Au(111) (clean surface), ordered monolayer of the thiol C7H8S (R-SH → RS* + ½ H2, R = benzyl), molecular coverage 3.43 nm⁻², 1 per periodic cell by BEEF-vdW on rev-vdW-DF2 geometries (remark: this kind of calculation missed its lab check; without the metal adatoms that real thiolates bind; such changes were mostly too negative; without the herringbone reconstruction) → work function change upon coating -1.08 eV